First-principles data

compound, space group, case, functional, remark, result
Zr4SiC2 (10-10) surface, No. 194, -, r²SCAN, -, surface energy 1.95 J/m²
Mn3Co, No. 71, -, r²SCAN, -, shear modulus 68 GPa; Young's modulus 170 GPa
YMgCo2Ni2, No. 44, -, GGA-PBEsol, -, bulk modulus 137 GPa
ZrP2, No. 62, -, r2SCAN+rVV10, -, shear modulus 86 GPa; Young's modulus 213 GPa
HfZrO, P21/c, (110) surface, r²SCAN, -, work function 3.16 eV
LiCoPO4, No. 62, face: (0 1 0), r2SCAN+U, -, overpotential of oxygen evolution 0.90 V; free energy of the step from OH to O 2.13 eV; free energy of adsorbed OH 1.49 eV
VGe2, No. 180, -, r²SCAN, -, density 7.52 g/cm³; energy above competing phases 95 meV/atom; cohesive energy 4.27 eV/atom; states at Fermi level 0.38 per eV per atom
orthorhombic Y2TiO5, Pnma, -, r²SCAN, -, formation energy -3.75 eV per atom
behierite (TaBO4), -, "(100)-oriented surface, against: InP", "band alignment (HSE06, as a correction to r2SCAN)", -, barrier for electrons from InP by HSE06 0.46 eV; barrier for holes from InP by HSE06 3.44 eV; limiting barrier from InP by HSE06 0.46 eV
CuZn8Ta15N32, No. 1, -, r²SCAN, -, largest atomic moment 0.34 μB; magnetisation 0.04 T
Be2PbSnP4, I-4, -, r2SCANh, -, calculated least direct gap 1.24 eV; density 4.80 g/cm³; energy above competing phases 104 meV/atom
Hf32BC32, No. 215, NM calculation, r²SCAN, -, density 12.59 g/cm³; cohesive energy 8.00 eV/atom; states at Fermi level 0.178 per eV per atom
TiV2C3 (10-1) surface, No. 12, -, r²SCAN, -, work function 4.03 eV
SrGaTaO5, No. 15, -, r²SCAN, -, magnetic moment 0.00 μB per atom
Cs3GeTe3, No. 15, -, r2SCAN+rVV10, -, bulk modulus 13 GPa
ScPd2Pb, Fm-3m, -, r²SCAN, -, bulk modulus 122 GPa
Te2SO7, No. 31, -, r2SCAN+rVV10, -, shear modulus 22 GPa; Young's modulus 56 GPa
Cs2Sn2O3, No. 199, -, a fit to the RPA's screening (on r2SCAN's bands), -, inverse range of the screening 1.18 Å⁻¹
Zn8TeSe7, No. 216, -, HSE, -, calculated band gap 2.18 eV
CaBi4O8 (10-1) surface, No. 2, -, r²SCAN, -, ionization energy 4.50 eV
Y3MoO6, R-3, -, r²SCAN, -, largest atomic moment 1.74 μB; magnetisation 0.00 T; lead of parallel spins over the best other order -4 meV per magnetic atom
Ir7Sn4B3 (12-30) surface, No. 176, -, r²SCAN, -, surface energy 1.41 J/m²
La4Sb3S (01-15) surface, No. 166, -, r²SCAN, -, work function 3.29 eV
Sr3Ga2O6, No. 167, -, r²SCAN, -, volume 16.1 Å³ per atom
Ba3Ge2B6O16, No. 2, -, r²SCAN, -, bulk modulus 80 GPa
Cd3BeSe4, P-43m, neutral Se vacancy, r2SCAN+rVV10, -, change of the net moment by a vacancy 0.00 μB
Y5CuPb3, No. 193, -, r2SCAN+rVV10, -, formation energy -0.66 eV per atom
BiPtSe (210) surface, No. 198, -, r²SCAN, -, surface energy 0.55 J/m²
Tl2Hg3Te4, No. 15, -, HSE, -, "complexity factor of the holes in HSE06 1.1; hole mass in HSE06, in the lightest direction 0.21 mₑ; hole mass in HSE06, in the heaviest direction 1.23 mₑ; least vertical distance from the holes' band to the next, near its edge, in HSE06 0.40 eV; assured complexity factor of the holes in HSE06 1.1; assured density-of-states mass of the holes in HSE06 0.43 mₑ"
PrMg5, No. 191, Si interstitial (Si_i), r²SCAN, with the framework broken, binding energy of one added Si atom 0.41 eV
CaSnSe2, No. 166, -, r2SCAN+rVV10, -, magnetic moment 0.00 μB per atom
Sc2AgSe, Cmcm, -, r²SCAN, -, magnetic moment 0.00 μB per atom